Computed values

NaHgN3O6 (R3) | DFT-HSE06 (remark: doubtful: two programs disagree under PBEsol) | computed bandgap 2.3 eV
BaHfAsPO8 (No. 8), +1.6% isotropic strain within the (100) plane | DFT-HSE06 | computed bandgap 6.4 eV
TiWAl6 (C2/m), +1% uniaxial strain along [100] | DFT-PBEsol | computed bandgap 0.0 eV
Lu2Cu2SrPbSe6 (No. 38) | DFT-HSE06 | computed bandgap 2.2 eV
CsY2TlSe4 (No. 187) | DFT-HSE06 | computed bandgap 2.3 eV
CsInVCl6 (No. 149), ++−− spin pattern | DFT-HSE06 | computed bandgap 2.4 eV
NaNbWO6 (No. 113), +0.5% isotropic strain within the (001) plane | DFT-HSE06 | computed bandgap 3.9 eV
LuMnOTe2 (No. 12) | DFT-r2SCAN | computed bandgap 0.0 eV
K2NaTa3O9 (No. 164), -2.4% isotropic strain within the (0001) plane | DFT-HSE06 | computed bandgap 3.6 eV
AlIn5P6 (No. 157) | DFT-r2SCAN | computed bandgap 1.5 eV
Pb5S2Se2Te (No. 12), -1.5% uniaxial deformation along [010] | evGW0@r2SCAN | computed bandgap 0.7 eV
As3Cl14Br (No. 87) | DFT-r2SCAN | computed bandgap 1.2 eV